Calculated properties

1. SrCu2Sb2 (P4/nmm), (100) surface, 9.0 Å film: r²SCAN E_vac − EF 4.08 eV